DFT results

Formula	Symmetry	System	Functional	λ
GeOTi3	#63	spin-orbit: if heavy	linear response in r2SCAN	0.45
Al2C2Hf3Ta	#156	-	linear response in r2SCAN	0.34
In3S2	R-3m	spin-orbit: if heavy	linear response in r2SCAN	0.559
InNTi2	#194	spin-orbit: if heavy	linear response in r2SCAN	0.45
BaLi10Mg2	#69	-	linear response in PBEsol	0.42
Er3Ni6Sn5	#71	-	linear response in r2SCAN	0.461
Sr2RhGa	R3m	-	linear response in r2SCAN	0.30
CuGa3Li4	#160	spin-orbit: if heavy	linear response in r2SCAN	0.37
GeHf3N	#63	-	linear response in r2SCAN	0.41
La3RhSe2	Immm	spin-orbit: if heavy	linear response in r2SCAN	0.52
Pd6Cd2H	Fm-3m	-	linear response in r2SCAN	0.31
InN2Ti3	#194	-	linear response in PBEsol	0.53
Sc5ZrN6	C2/m	-	linear response in r2SCAN	0.23
Ga4Ge2LaRh	#166	spin-orbit: if heavy	linear response in r2SCAN	0.51
NTiV	#157	spin-orbit: if heavy	linear response in r2SCAN	0.37
HfTi5N5	C2/m	-	linear response in r2SCAN	0.52